Compound  Space group  System  Method  Result
alpha-Si3N4  P31c  -3% biaxial strain in the (0001) plane  PET-OMAD-S+D3(BJ) (machine-learned potential)  ΔE vs. the undeformed cell 27.09 meV atom⁻¹; mean biaxial stress (tension positive) -13.80 GPa
demicheleite-(I) (BiSI)  Pnma  -1.5% uniaxial strain along [010]  PET-OMAD-S+D3(BJ) (machine-learned potential)  ΔE vs. the undeformed cell 0.791 meV atom⁻¹; tension-positive uniaxial stress -0.619 GPa